DFT results

Within HSE06 ΔSCF on r²SCAN geometries, an O atom (neighbours Zn at 1.96 Å (which has 4 O), Zn at 1.98 Å (5 O), Zn at 2.11 Å (4 O), In at 2.14 Å (5 O); 2.5 Å from the defect) at interstitial H (charge -1; as H on metal; nearest metals Ga at 1.7 Å, In at 1.8 Å, Zn at 2.7 Å, In at 3.2 Å and In at 3.3 Å) in amorphous oxide with a metal composition of In:Ga:Zn = 3:1:1 (remark: not checked against measurements; a learned potential made the glass; usually not the lowest form at this charge; without the cell's charged background, about 0.2 eV higher per unit of positive charge) is found to have an O 1s XPS binding energy shift vs. the mean over O atoms in the defect-free film of -0.67 eV.
An O atom (of a hydroxyl; neighbours Zn at 1.96 Å (which has 4 O), Zn at 1.99 Å (4 O), Zn at 2.16 Å (5 O); H at 0.990 Å; 0.99 Å from the defect) at an O vacancy holding two H (charge +2; as one H on metal and a hydroxyl; the missing O was bonded to 2 Ga and 1 Zn; nearest metals Ga at 1.8 Å, Zn at 1.9 Å, Ga at 2.4 Å, In at 2.8 Å and Zn at 3.6 Å) in non-crystalline InGaZnO4 formed by cooling at 270 kelvin per picosecond was studied in r²SCAN ΔSCF (remark: a learned potential made the glass; includes a lasting rearrangement of the glass; without the cell's charged background, about 0.2 eV higher per unit of positive charge), where its O 1s XPS binding energy shift vs. the mean over O atoms in the defect-free film equals 2.05 eV.
An O atom (bonded to H and C, and to Hf of the surface; donating an H bond to O) of intact adsorbed hexafluoroacetylacetone (enol) on amorphous HfO2 surface at a coverage of 6.7 OH per nm² (0.84 nm⁻² coverage) was studied in HSE06 ΔSCF on r²SCAN+rVV10 geometries (remark: not checked against measurements; one small patch, and a learned potential made the glass; at best metastable, as a reacted form is lower; a bond of the surface opens), where its core-level O 1s binding-energy shift (relative to O bonded to H and C in gaseous Hhfac) equals -2.23 eV.
An O atom (bonded to 2 Al at 1.74 to 1.75 Å with an angle of 107°; 3.7 Å from the defect's centre; 5.4 Å into the amorphous Al2O3 from the interface) at interstitial H (charge -1; 5.4 Å into the amorphous Al2O3 from the interface) in a stack of amorphous Al2O3 on amorphous SiO2 was studied in HSE06 ΔSCF (remark: atoms' shifts narrowly missed their lab check; one small model of the interface; includes a wider rearrangement of the stack; atoms move off their sites), where its ΔEB(O 1s) referenced to the average line position inside the a-Al2O3 layer without the defect equals -1.32 eV.
Within r²SCAN ΔSCF on r²SCAN+rVV10 geometries, an O atom (in Cl3HHfInO2; bonded to Hf and In) of the adsorbed product of the step In-O-H* + HfCl4 → In-O-HfCl3* + HCl (earlier: InMe3 binds at O-H and loses Me as CH4, then H2O replaces the grafted group's Me with OH, releasing CH4 (twice)) on hydroxylated α-cristobalite SiO2(101) (single silanols, 4.9 OH/nm²) (0.61 nm⁻² coverage) (remark: not checked against measurements; the product may have lower forms) is found to have an O 1s XPS peak shift in binding energy, referenced to O with 2 bonded H neighbours in H2O vapour of -3.40 eV, an initial-state term of ΔEB(O 1s) relative to O attached to 2 H in H2O gas of 0.29 eV and an O 1s BE shift due to final-state effects, referenced to O with 2 bonded H neighbors in H2O vapor of -3.69 eV.
Within PBEsol ΔSCF on r²SCAN geometries, an oxygen divacancy (VO–VO) in HfSiO4 (hafnium orthosilicate) (space group I4_1/amd) (charge 0, atom: O with 1 Si at 1.64 Å and 2 Hf at 2.11 to 2.20 Å, 2.4 Å from the defect) (remark: such values missed their lab check) is found to have an O 1s binding energy shift with respect to the pristine bulk of 0.13 eV.
Within PBEsol ΔSCF on r²SCAN geometries, Sn on Zr's site in monoclinic ZrO2 (space group P21/c) (charge 0, atom: O with 1 Sn at 2.10 Å and 3 Zr at 2.20 to 2.33 Å, 2.1 Å from the defect) (remark: such values missed their lab check) is found to have a ΔEB(O 1s) relative to the same site in the perfect lattice of 0.10 eV and an O 1s core-level binding energy shift relative to the average over O sites in the perfect crystal of 0.32 eV.
An O atom (bonded to 2 Ga at 1.84 to 1.88 Å and 1 In at 2.07 Å; 4.5 Å from the defect's centre; 4.3 Å into the amorphous InGaZnO4 from the interface) at an O vacancy (charge +2; 6.5 Å into the amorphous InGaZnO4 from the interface) in a stack of amorphous InGaZnO4 with an amorphous HfO2 overlayer was studied in HSE06 ΔSCF (remark: atoms' shifts narrowly missed their lab check; one small model of the interface), where its ΔEB(O 1s) referenced to the average line position inside the a-InGaZnO4 layer without the defect equals 0.57 eV.
An O atom (in C5H7CuO2; bonded to C, and to Ru of the surface) of the adsorbed product of the step Cu(acac)2 → Cu(acac)* + acac* on Ru(0001) (clean surface) (0.99 nm⁻² coverage) was studied in PBEsol ΔSCF on r²SCAN+rVV10 geometries (remark: not checked against measurements; the product may have lower forms), where its XPS chemical shift of O 1s vs. O bonded to 2 H in H2O(g) (adsorbate-free surface work function added) equals -3.85 eV.
An O atom (in C2H5O; bonded to C, and to Ga of the surface) of reacted EtOH (split into C2H5O (on Ga) and H (on N)) on clean (10-10)-oriented GaN surface (1.01 nm⁻² coverage) was studied in PBEsol ΔSCF on r²SCAN+rVV10 geometries (remark: not checked against measurements; other products may be lower), where its core-level O 1s binding-energy shift (relative to O bonded to H and C in gaseous EtOH) equals -3.29 eV.
An O atom (bonded to H and C, and to Ta of the surface) of intact adsorbed EtOH on bare cubic TaN(100), distorted (coverage 0.65 per nm²) was studied in RPBE ΔSCF on r²SCAN+rVV10 geometries (remark: not checked against measurements; the thin slab distorts; the surface is metastable, as it has a lower form; the slab is probably too thin, so it may be 0.4 eV off), where its core-level O 1s binding-energy shift (relative to O bonded to H and C in gaseous EtOH, after adding the adsorbate-free surface's work function) equals -1.08 eV.
Within HSE06 ΔSCF on r²SCAN+rVV10 geometries, an O atom (in C4H9O; bonded to C, and to Si of the surface) of reacted butanal (turned into C4H9O (with H from the slab, on Si)) on Si(100)-(2×1), with one H on each dimer atom (coverage 0.85 per nm²) (remark: not checked against measurements; other products may be lower) is found to have a core-level O 1s binding-energy shift (relative to O bonded to C in gaseous butanal) of -2.09 eV.
Within PBEsol ΔSCF on r²SCAN geometries, a vacancy on the zirconium sublattice (VZr) in zircon (ZrSiO4) (charge -2, atom: O with 1 O at 1.49 Å, 1 Si at 1.71 Å and 1 Zr at 2.38 Å, 2.3 Å from the defect) (remark: such values missed their lab check; less sure, as charge may have moved towards the hole) is found to have an O 1s binding energy shift with respect to the pristine bulk of 1.73 eV.
An O atom (neighbours In at 2.10 Å (which has 5 O), In at 2.18 Å (5 O), In at 2.18 Å (5 O), In at 2.52 Å (6 O); 2.43 Å from the defect) at an O vacancy holding two H (charge 0; as two H on metals; the missing O was bonded to 3 In; nearest metals In at 1.9 Å, In at 2.2 Å, In at 2.3 Å, Zn at 2.9 Å and Zn at 3.2 Å) in amorphous oxide with a metal composition of In:Ga:Zn = 4:2:3 was studied in LAK ΔSCF on r²SCAN geometries (remark: not checked against measurements; a learned potential made the glass), where its O 1s XPS binding energy shift vs. the mean over O atoms in the defect-free film equals -0.73 eV.
Within HSE06 ΔSCF on r²SCAN geometries, a defect pair of magnesium at the aluminum position and a hydrogen interstitial defect (Mg(Al)–H(i)) in sapphire (aluminum oxide) (charge 0, atom: O with 3 Al at 1.81 to 1.93 Å and 1 Mg at 1.87 Å, 1.9 Å from the defect) (remark: such values missed their lab check) is found to have an O 1s binding energy shift with respect to the pristine bulk of -0.43 eV.
A defect pair of magnesium at the gallium position and a gallium interstitial (Mg(Ga)–Ga(i)) in β-gallium(III) oxide (space group C2/m) (charge +2, on the Ga site with 4 O at 1.84 to 1.87 Å and the Ga site with 6 O at 1.94 to 2.07 Å, atom: O with 3 Ga at 1.88 to 2.03 Å and 1 Mg at 1.98 Å, 2.0 Å from the defect) was studied in PBEsol ΔSCF on r²SCAN geometries (remark: such values missed their lab check), where its ΔEB(O 1s) relative to the same site in the perfect lattice equals 0.71 eV and its O 1s core-level binding energy shift relative to the average over O sites in the perfect crystal equals 0.82 eV.
Within PBEsol ΔSCF on r²SCAN+rVV10 geometries, an O atom (in CO; bonded to C) of reacted Fe(CO)5 (split into C4FeO4 (on Cu) and CO (on Cu)) on Cu(111) (clean surface) (1.14 nm⁻² coverage) (remark: not checked against measurements; other products may be lower) is found to have an O 1s binding energy plus the adsorbate-free surface's work function, minus the mean 1s binding energy of the inequivalent O atoms bonded to C in gaseous Fe(CO)5 of -3.71 eV.
An O atom (bonded to 1 Ti at 2.06 Å, 2 Hf at 2.14 to 2.21 Å and 1 La at 2.48 Å; bonded to the added La; 2.1 Å into the amorphous HfO2 from the electrode's outer plane) at La on Hf's site (2.9 Å into the amorphous HfO2 from the electrode's outer plane) in a stack of amorphous HfO2 and amorphous SiO2 between TiN(001) electrodes with 1.7 more O per nm² was studied in LAK ΔSCF on r²SCAN geometries (remark: atoms' shifts narrowly missed their lab check; one small model of the interface; includes a wider rearrangement of the stack), where its O 1s CLS vs. the same atom with the defect absent equals -0.44 eV.
Within HSE06 ΔSCF on r²SCAN geometries, an O atom (neighbours Ga at 1.92 Å (which has 4 O), In at 2.11 Å (5 O), In at 2.25 Å (6 O), In at 2.45 Å (5 O)) in amorphous oxide with a metal composition of In:Ga:Zn = 2:1:1 (defect-free, melt-quenched sample 3) (remark: not checked against measurements; a learned potential made the glass) is found to have an O 1s XPS binding energy shift vs. the mean over O atoms in the defect-free film of 0.49 eV.
Within PBEsol ΔSCF on HSE06 geometries, an O atom (bonded to 1 Si at 1.60 Å and 1 In at 2.07 Å with an angle of 131°; 5.4 Å from the defect's centre; 0.1 Å into the amorphous InGaZnO4 from the interface) at an O vacancy with added N (charge -1; 0.9 Å into the amorphous InGaZnO4 from the interface) in a stack of amorphous InGaZnO4 with an amorphous SiO2 overlayer (remark: atoms' shifts narrowly missed their lab check; one small model of the interface) is found to have an O 1s CLS vs. the same atom with the defect absent of -0.23 eV, an initial-state contribution to the O 1s core-level shift relative to the same atom without the defect of -0.27 eV and a contribution of final-state screening to the oxygen 1s XPS shift compared with the same atom without the defect of 0.04 eV.
An O atom (bonded to H and C, and to Si of the surface) of intact adsorbed iPrOH on bare, unpassivated NiSi(010) (space group No. 62, Pnma setting, b shortest) (0.89 nm⁻² coverage) was studied in PBEsol ΔSCF on r²SCAN+rVV10 geometries (remark: not checked against measurements; the thin slab distorts; the surface is metastable, as it has a lower form), where its core-level O 1s binding-energy shift (relative to O bonded to H and C in gaseous iPrOH, after adding the adsorbate-free surface's work function) equals 0.00 eV.
Within PBEsol ΔSCF on HSE06 geometries, an O atom (bonded to 2 Si at 1.62 to 1.63 Å with an angle of 124°; 1.7 Å into the amorphous SiO2 from the SiO2/Al2O3 interface nearest the channel's upper face) in a stack of film of Al2O3 on SiO2-covered Si(001) (remark: atoms' shifts narrowly missed their lab check; one small model of the interface) is found to have an O 1s BE shift (vs. mean line inside the a-SiO2 on top of the channel) of -0.16 eV, an O 1s binding energy shift due to initial-state effects, relative to the line averaged over the interior of the amorphous SiO2 film on the channel's upper side of -0.19 eV and an O 1s BE shift due to final-state effects, relative to the average line inside the amorphous SiO2 layer on the upper side of the channel of 0.03 eV.
An O atom (neighbours Zn at 1.96 Å (which has 3 O), Zn at 1.97 Å (4 O), In at 2.11 Å (5 O), In at 2.16 Å (5 O); 2.71 Å from the defect) at an O vacancy (charge 0; the missing O was bonded to 2 In and 2 Zn; nearest metals Zn at 1.7 Å, In at 1.8 Å, In at 2.0 Å, Zn at 2.4 Å and Zn at 3.1 Å) in amorphous oxide with a metal composition of In:Ga:Zn = 5:1:6 was studied in r²SCAN ΔSCF (remark: not checked against measurements; a learned potential made the glass), where its O 1s XPS binding energy shift vs. the mean over O atoms in the defect-free film equals 0.87 eV.
An O atom (bonded to S) of intact adsorbed MeSO3H on clean (100)-oriented TiN surface (0.86 nm⁻² coverage) was studied in RPBE ΔSCF on r²SCAN+rVV10 geometries (remark: not checked against measurements; at best metastable, as a reacted form is lower; the hole is probably overscreened in this small cell; a charge-transfer final state, so the main line may lie higher), where its core-level O 1s binding-energy shift (relative to O bonded to S in gaseous MeSO3H, after adding the adsorbate-free surface's work function) equals -1.93 eV.